DFT results

[GW (G₀W₀@HSE06)] Cu2GaAlOSe3 [P1]: calculated Eg^dir = 1.332 eV